First-principles data

Formula	System	Functional	Remark	Result
V_O near the HfO2/Ge(001) interface	3.4 Å into the amorphous HfO2 from interface 1, the upper (001) face of Ge against HfO2, at a site bonded to 3 Hf	HSE06	one site in one model; includes a wider rearrangement of the stack; the defect moves or rebonds away from this site; a lower structure may be missing; this method missed its lab check; includes rebonding	ΔQ (+2/0) 16.9 amu^½ Å
ferroelectric orthorhombic hafnia	carbon dopant on an oxygen site (C_O), charge +1, at a 4-fold site of O, C1 symmetry, atom: the defect's C, with 1 O and 4 Hf as neighbours	r²SCAN	-	single-atom spring constant k_max along the stiffest direction with all other atoms clamped 25.3 eV/Å²; middle eigenvalue of the on-site force-constant matrix with all other atoms held fixed 17.9 eV/Å²; self-force constant along the softest principal axis with the rest of the lattice frozen 10.4 eV/Å²
amorphous In-Ga mixed oxide with a molar In-to-Ga ratio of 1:5	O atom (bonded to 3 Ga; to 1 In and 3 Ga without the defect; 2.58 Å from the defect) at interstitial H (charge -1; as a hydroxyl; nearest metals Ga at 2.3 Å, Ga at 2.6 Å, In at 2.7 Å, Ga at 2.8 Å and Ga at 3.1 Å)	LAK on r2SCAN geometries	such values missed their lab check; a learned potential made the glass; metals trap two of the electrons, and in HSE06 such forms are almost never as stable as charge +1	electric quadrupole coupling constant C_Q of the O-17 nucleus 4.63 MHz
(111) surface of germanium with one H atop every top-layer Ge atom	etch step (*Ge)SiHCl2 + H(g) → *Ge• + SiH2Cl2(g) (H• breaking the last Si-Ge back bond, from the Si side), 1.25 nm² cell	r2SCAN+rVV10	not checked against measurements	ΔE_ads before reaction (negative if bound) -0.04 eV; lowest reaction energy found among the sites, separated reactants to separated products -1.09 eV
alpha-aluminum oxide	vacancy–nitrogen complex (V_O–N_O), net spin 0 μB at charge +1 and 1 μB at charge 0	HISS	such values missed their lab check	PL FWHM (0 K, electron capture, initial charge +1) 0.76 eV; free-to-bound emission linewidth at 0 K (hole capture in charge state 0) 0.77 eV
homogeneous gas-phase protolytic reaction between RhClF5 and HCl producing RhCl2F4 and HF	-	transition-state theory with Eckart tunneling on PW6B95-D3(BJ)//ωB97X-D3(BJ)	the same calculation in ωB97M-V missed its lab check on rates; in ωB97M-V at 300 °C it's limited by collisions, so only an upper bound; overstated, as the saddle lies below the reactants; another path may be far faster	log10 of the bimolecular rate constant in cm³/(molecule·s) at 100 °C (high-pressure limit) -9.4; log10 of the bimolecular rate constant in cm³/(molecule·s) at 200 °C (high-pressure limit) -9.4; log10 of the bimolecular rate constant in cm³/(molecule·s) at 300 °C (high-pressure limit) -9.5; log10 of the bimolecular rate constant in cm³/(molecule·s) at 400 °C (high-pressure limit) -9.6
pristine Mo(110)	surface Mo atom (bonded to 10 Mo, and to N and Si of the adsorbate; 0.2 Å above the adsorbate-free surface's top heavy atom; one of 2 alike) beside reacted SiH2(NHtBu)2 (split into C8H21N2Si (on Mo) and H (on Mo)), coverage 0.65 per nm²	r2SCAN on r2SCAN+rVV10 geometries	other products may be lower	ground-state QTAIM charge of Mo 0.21 e; atoms-in-molecules (AIM) charge on Mo with the core vacancy present and its charge counted -0.23 e
amorphous In-Zn mixed oxide with a molar In-to-Zn ratio of 1:2	O atom (bonded to 2 In and 2 Zn; 2.73 Å from the defect) at an O vacancy (charge 0; the missing O was bonded to 1 In and 3 Zn; nearest metals Zn at 1.5 Å, Zn at 1.7 Å, Zn at 1.8 Å, In at 2.8 Å and In at 2.9 Å)	r²SCAN	not checked against measurements; a learned potential made the glass; with the core hole its sign may differ	initial-state O 1s core-level binding energy shift relative to the O average in the defect-free film 0.35 eV; initial-state chemical shift of the O 1s XPS binding energy from the same atom's defect-free value 0.07 eV
tetragonal P42/nmc phase of HfO2 with La on 6.25% of the cation sublattice, 1.56% of O sites vacant for charge compensation and a further 3.12% vacant without compensation	stress-free, one quasi-random Hf30La2O61 cell	r²SCAN	the same calculation in r2SCAN+rVV10 missed its lab check; the tetragonal cell is distorted, and is tetragonal only on average	relative energy with respect to the ferroelectric Pca2_1 phase 25.7 meV per formula unit
Al(CH3)3* on Al/Sc-terminated Al3Sc(111) precovered with 4.3 N(CH3)2/nm²	1.16 nm² cell	r2SCAN+rVV10//rev-vdW-DF2	the same calculation in rev-vdW-DF2 missed its lab check on clean surfaces; the surface itself rearranges	adsorption energy, with more negative values meaning stronger binding -0.92 eV
wurtzite ZnO (0001) slab model (space group P63mc, 7 cation layers, no substrate)	2×2 cell, with 2 × (OH⁻ added on the positive face and H⁺ added on the negative face), doped with 2 N for O and 1 O vacancy per 36 Å² cell, dopants in the outermost cation layer at the polarization's positive face	r2SCAN+rVV10	not checked against measurements	mean doping-induced bond-vector change in cation layer 1 from the positive polar face 0.77 angstrom; mean doping-induced bond-vector change in cation layer 2 from the positive polar face 0.12 angstrom; mean doping-induced bond-vector change in cation layer 3 from the positive polar face 0.04 angstrom; mean doping-induced bond-vector change in cation layer 4 from the positive polar face 0.01 angstrom; mean doping-induced bond-vector change in cation layer 5 from the positive polar face 0.01 angstrom; mean doping-induced bond-vector change in cation layer 6 from the positive polar face 0.00 angstrom
amorphous Ga-Zn mixed oxide with a molar Ga-to-Zn ratio of 1:1	H atom (neighbours Zn at 1.62 Å (which has 3 O), Zn at 1.73 Å (4 O); nearest O at 2.57 and 2.67 Å) at an O vacancy with one H 2.2 Å away (charge -1; as H on metal; the missing O was bonded to 2 Ga and 2 Zn; the metals nearest to the vacant site are Ga at 1.4 Å, Ga at 1.6 Å, Zn at 2.1 Å, Zn at 2.6 Å and Zn at 2.7 Å)	LAK on r2SCAN geometries	such values missed their lab check, which had only other elements; a learned potential made the glass; metals trap two of the electrons	C_Q (e²qQ/h) of ²H 0.087 MHz; asymmetry parameter of the nuclear quadrupole interaction 0.09
freestanding anatase-phase (I41/amd) TiO2 nanosheet with (101) faces and 6 cation layers	2×1 cell, bare, doped with 1 Y for Ti and 1 interstitial H per 39 Å² cell, dopants in the second cation layer	PBEsol on r2SCAN+rVV10 geometries	the same calculation in r2SCAN+rVV10 missed its lab check	dopant segregation energy E_seg referenced to the film's middle layers (negative when segregation is favoured) -0.080 eV per Y
gaseous Ni(dmap)2	name: bis(1-dimethylamino-2-propoxo)nickel	binary-encounter-Bethe (BEB) theory on G0W0 levels//ωB97X-D3(BJ)	not checked against measurements	Maxwellian-averaged ionization rate coefficient at an electron temperature of 2 eV 1.4e-15 m³/s; Maxwellian-averaged ionization rate coefficient at an electron temperature of 3 eV 9.5e-15 m³/s; Maxwellian-averaged ionization rate coefficient at an electron temperature of 5 eV 5.6e-14 m³/s; Maxwellian-averaged ionization rate coefficient at an electron temperature of 10 eV 2.9e-13 m³/s
Si(100)-(2×1):H with one H bonded to each Si of every dimer	band of the wag of H bonded to Ru and Si (one mode per cell) at the reacting site after the step Si-H* + Ru(EtCp)(dmpd) → Si-Ru(EtCp)* + Hdmpd (dmpd = 2,4-dimethylpentadienyl), 1.2 nm² cell	r2SCAN+rVV10	not checked against measurements; the product may have lower forms	IR intensity per cell from the dynamic dipole normal to the surface 1.4 km/mol
reaction Ru(cymene)(chd)* + O* → Ru(cyclo[C(CH(CH3)2)CHCHC(CH2)CHCH])(chd)* + OH* on Ru(0001)	chd: 1,3-cyclohexadiene, cymene: p-cymene	harmonic transition-state theory on rev-vdW-DF2	this method missed its lab check on barriers; an adsorbate's ring lies on the surface, and has nearly left its metal	log10 of the reverse rate coefficient in s⁻¹ per surface site at 300 °C, for unit coverages of the reacting species -16.7